PBE0-D3(BJ)/SMD//B3LYP-D4 predicts that the aqueous cleavage of the Si-H bond of SiH-H on an edge of a ten-atom cage cut from silicon and capped with H, as on a (100) face (a cluster model of silicon) by F⁻ with NH4⁺ (direct reaction with 1 M pre-associated etchant without forming an adduct, 3 extra explicit solvent waters) (remark: this method missed its lab check; the change with temperature is unreliable; a lower path may exist) has a log10 of the Eyring rate constant per bond (s⁻¹) at 80 °C and 1 M preassociated etchant of -2.1.
PBE0-D3(BJ)/SMD//B3LYP-D4 gives aqueous Si-Ge scission with NH2O⁻ as the etching species (SiH2(OH)-GeH3 cluster for SiGe) (associative pathway, 3 additional explicit waters, etchant concentration 1 mol/L) (remark: this method missed its lab check; the change with temperature is unreliable; ωB97M-V's barriers for Ge and SiGe are far above those from measured etch rates) a log10 of the pseudo-first-order Eyring rate constant per bond in s⁻¹ at 80 °C and 1 mol/L etchant of 7.7.
PBE0-D3(BJ)/SMD//B3LYP-D4 gives F⁻-induced Ge-Si bond rupture with NH4⁺ present in the GeH(OH)2-SiH3 cluster model of SiGe in aqueous media (3 extra explicit H2O, [preassociated etchant] = 1 M, associative mechanism) (remark: this method missed its lab check; the change with temperature is unreliable; ωB97M-V's barriers for Ge and SiGe are far above those from measured etch rates) a log10 of the Eyring rate constant per bond (s⁻¹) at 80 °C and 1 M preassociated etchant of -8.7.
ωB97M-V/C-PCM//B3LYP-D4 gives the aqueous-phase attack of the HF2⁻ ion that cleaves the Si–N bond of SiF3-NHSiH3 (a cluster representing silicon nitride) (associative pathway, 4 additional explicit waters, etchant concentration 1 mol/L) (remark: this method missed its lab check; the change with temperature is unreliable; ωB97M-V's Si-N barriers are far below those from measured etch rates) a log10 of the pseudo-first-order Eyring rate constant per bond in s⁻¹ at 80 °C and 1 mol/L etchant of 7.4.
PBE0-D3(BJ)/SMD//B3LYP-D4 gives the wet HF etch of the Si-O bond in Si(CH2Cl)(CH3)2-OSiH3, a cluster representing a silylated oxide or low-k film (associative pathway, 3 additional explicit waters, etchant concentration 1 mol/L) (remark: this method missed its lab check; the change with temperature is unreliable) a log10 of the pseudo-first-order Eyring rate constant per bond in s⁻¹ at 80 °C and 1 mol/L etchant of -4.3.
LC-ωPBE-D3(BJ)/SMD//B3LYP-D4 gives the aqueous cleavage of the Ti-N bond of Ti(OOH)(OH)2-NHTi(OH)3 (a cluster model of titanium nitride in peroxide) by HO2⁻ (keeping its O-O bond) (3 additional explicit water molecules, 1 M etchant, pathway in which the metal first binds the incoming group) (remark: this method missed its lab check; the change with temperature is unreliable; the metal has fewer neighbors than in many solids, so may react far more easily than its film; the metal may hold too few waters; ωB97M-V's barriers on metals are below measured ones; forms with a further bridge, which can be much lower, were left out) a log10 of the pseudo-first-order Eyring rate constant per bond in s⁻¹ at 80 °C and 1 mol/L etchant of 6.0.
PBE0-D3(BJ)/SMD//B3LYP-D4 predicts that water-induced Hf–O bond scission in aqueous Hf(OH)3-OHf(OH)3 (a molecular model of HfO2) (hydrolyzed in pure water, 4 more waters included explicitly) (remark: this method missed its lab check; the change with temperature is unreliable; the metal has fewer neighbors than in many solids, so may react far more easily than its film; the metal may hold too few waters; ωB97M-V's barriers on metals are below measured ones; forms with a further bridge, which can be much lower, were left out) has a lg(k/s⁻¹) per bond from Eyring theory in pure H2O at 80 °C of 3.9 and a lg(k/s⁻¹) per bond from Eyring theory in pure H2O at 160 °C of 5.5.
r²SCAN-D4/SMD//B3LYP-D4 gives the aqueous cleavage of the Si-O bond of Si(OSiH3)2(OH)-OH (a cluster model of SiO2) by OH⁻ (associative pathway, 3 additional explicit waters, etchant concentration 1 mol/L) (remark: this method missed its lab check; the change with temperature is unreliable) a log10 of the pseudo-first-order Eyring rate constant per bond in s⁻¹ at 80 °C and 1 mol/L etchant of 4.1.